Compound & Space group & Functional & Result \\
\hline
sodium strontium iodide (Na2SrI4) & Imma & r2SCAN+rVV10 & energy above hull (E_hull) 40 meV/atom; cohesive energy 3.07 eV atom⁻¹; crystal density 3.64 g/cc; DFT+SOC formation energy -1.618 eV atom⁻¹ \\
magnesium manganese oxide (Mg4MnO5) & C2/m & r2SCAN+U & density of states effective mass for electrons 0.36 m₀; electron effective density of states (Nc) at 300 K 5.5e+18 cm⁻³; separation between the lowest conduction band and the next one of the same spin 1.17 eV; hole effective mass mh* 3.8 m₀; hole DOS effective mass 5.1 m₀; effective density of states for holes at T = 300 K 2.9e+20 cm⁻³ \\
barium bismuth selenide (Ba2Bi2Se5) & P-3m1 & r2SCAN+rVV10 & ab-plane hole mass 0.49 m₀ \\
intermetallic Ba5Ag2In & I4/mcm & r2SCAN & 5d-projected local density of states at the Fermi level per eV per barium atom 0.81; 4d-projected local density of states at the Fermi level per eV per silver atom 0.025; 5s-projected local density of states at the Fermi level per eV per indium atom 0.024; 5p-projected local density of states at the Fermi level per eV per indium atom 1.17 \\
ytterbium copper molybdenum oxide (YbCu2Mo3O12) & P21/m & r2SCAN+U & average Yb Bader charge 2.16 e; average Cu Bader charge 1.16 e; average Mo Bader charge 2.78 e; average O Bader charge -1.07 e \\
Ca2PtGe2 & P4/mbm & r2SCAN & 3d-projected local density of states at the Fermi level per eV per calcium atom 0.24; 5d-projected local density of states at the Fermi level per eV per platinum atom 0.18; 4s-projected local density of states at the Fermi level per eV per germanium atom 0.030; 4p-projected local density of states at the Fermi level per eV per germanium atom 0.17 \\
potassium cadmium oxide (K2Cd3O4) & C2/c & HSE06 & calculated bandgap energy 2.09 eV \\
intermetallic Hf3FeZn & Fmmm & r2SCAN & cell volume per atom 18.4 Å3/atom \\